Calculated properties

[the study of doping limits (r²SCAN, against HSE06's band edges)] ordered Sc0.25Ga0.75N in Pmn2_1: p-type pinning level E_pin − E_VBM = 0.85 eV, n-type doping limit below the CBM = -0.45 eV, larger of the doping-limit offsets EC − E_lim(n) and E_lim(p) − EV = 0.85 eV
[the study of doping limits (r²SCAN+rVV10, against HSE06's band edges)] mercury iridium sulfide HgIr2S4 in Fd-3m: p-type pinning level E_pin − E_VBM = -0.37 eV, n-type doping limit below the CBM = 0.38 eV
[the study of doping limits (r²SCAN, against HSE06's band edges)] rhombohedral BaTiO3: p-type pinning level E_pin − E_VBM = 1.04 eV, n-type doping limit below the CBM = -0.58 eV
[the study of doping limits (r²SCAN, against HSE06's band edges)] beryllium telluride BeTe in F-43m: p-type pinning level E_pin − E_VBM = -0.96 eV, n-type doping limit below the CBM = 0.62 eV
[the study of doping limits (r²SCAN, against HSE06's band edges)] lanthanum copper oxide La15CuO24 in I4/m: p-type pinning level E_pin − E_VBM = 1.10 eV
[the study of doping limits (r²SCAN+rVV10, against HSE06's band edges)] indium selenide InSe in R-3m: p-type pinning level E_pin − E_VBM = -0.33 eV, n-type doping limit below the CBM = -0.74 eV
[the study of doping limits (r²SCAN+rVV10, against HSE06's band edges)] potassium bismuth nickel oxide KBiNiO3 in P2_1/m: p-type pinning level E_pin − E_VBM = 0.47 eV, n-type doping limit below the CBM = 0.66 eV
[the study of doping limits (r²SCAN, against HSE06's band edges)] CdGeO3 ilmenite in R-3: p-type pinning level E_pin − E_VBM = 1.36 eV, n-type doping limit below the CBM = -0.69 eV
[the study of doping limits (r²SCAN, against HSE06's band edges)] InAlN2 in Pna21: p-type pinning level E_pin − E_VBM = 0.28 eV, n-type doping limit below the CBM = -1.32 eV, larger of the doping-limit offsets EC − E_lim(n) and E_lim(p) − EV = 0.28 eV
[the study of doping limits (r²SCAN+rVV10, against HSE06's band edges)] Cu4SnSiTe6 in P1: p-type pinning level E_pin − E_VBM = -0.62 eV, n-type doping limit below the CBM = 0.18 eV
[the study of doping limits (r²SCAN+rVV10, against HSE06's band edges)] AlIrCl6 in C2: p-type pinning level E_pin − E_VBM = -1.48 eV, n-type doping limit below the CBM = 0.75 eV
[the study of doping limits (r²SCAN+rVV10, against HSE06's band edges)] Mg6NbSb2N9 in C2/m: p-type pinning level E_pin − E_VBM = 1.04 eV, n-type doping limit below the CBM = 1.31 eV, minimum of the electron and hole doping limits = 1.04 eV